| Compound | Case | Functional | Remark | In 1s XPS binding energy shift (initial-state approximation) referenced to the mean of all In sites in the defect-free film [eV] | Initial-state chemical shift of the In 1s XPS binding energy from the same atom's defect-free value [eV] |
|---|---|---|---|---|---|
| InGaZnO4 with an amorphous structure | In atom (with a share of the trapped electrons; neighbours O at 2.08, 2.18, 2.21 and 2.27 Å; nearest metal Zn at 3.02 Å; 1.75 Å from the defect) at an O vacancy (charge 0; the missing O was bonded to 3 In; nearest metals In at 1.7 Å, In at 1.8 Å, In at 2.1 Å, Zn at 3.1 Å and In at 3.2 Å) | r²SCAN | not checked against measurements; a learned potential made the glass; with the core hole its sign may differ | 0.22 | 0.37 |